Simulation summary

* hexagonal MgCdZnSe₃ (P6₃mc, no. 186): TASK computed band gap 2.61 eV
* NbCo6Ag5 (Cmmm): SevenNet-l3i5 (machine-learned potential) softest optical mode frequency at q = 0 (negative if unstable) 27.02 cm^-1
* cubic BaZrO₃ (Pm3̄m, no. 221), -1% biaxial strain in the (110) plane: DFT (PBEsol) total (electronic + ionic) dielectric constant 71.9; vs measured: unstrained BaZrO3 (perovskite, Pm-3m): static permittivity = 40 (ceramic)
* hexagonal WNb₂S₆ (P6̄m2, no. 187): rev-vdW-DF2 computed band gap 0.00 eV
* Y2C (R-3m): CHGNet 0.3.0 (machine-learned potential) Hill-averaged shear modulus GH 10.23 GPa, Hill-averaged Young's modulus 28.25 GPa, C11 96.20 GPa, C12 45.61 GPa, C13 22.30 GPa, C33 36.42 GPa
* monoclinic C₂₂H₁₄N₂ (P2₁/c, no. 14), at 1 GPa: r²SCAN+D3(BJ) cell length a 9.185 Å, lattice parameter c 14.89 Å, density 1.565 g cm⁻³, mean nearest-neighbor separation 1.156 Å, smallest first-neighbour distance of carbon 1.077 Å, longest center-to-vertex distance in the C coordination polyhedron 1.444 Å
* CaLaGaPb (Amm2): hybrid DFT (HSE06) transverse sound velocity vt of the polycrystalline aggregate 2.190 km/s, Debye temperature from elastic constants 232.0 K
* MgYNi4 (F-43m): DFT (PBEsol) DOS within ~0.2 eV of EF 0.857 states/eV per atom